First-principles data

Calculations on C on O's site in bixbyite In2O3 [Ia-3] (charge +3, spin 1/2, about C1 symmetry, nucleus: In with 6 O at 2.13 to 2.20 Å, 6.4 Å from the atom with the most spin) with DFT-HSE06 (remark: this charge is never the stable one; the isotropic part lacks core polarization) yield an indium-115 isotropic HFC constant of 66.6 MHz and an axial hyperfine parameter b for indium-115 (with A∥ = a + 2b) of 2.00 MHz.